Computed values

La₂HBr₃ [C2/m]; r2SCAN+rVV10; volume 28.4 Å³/atom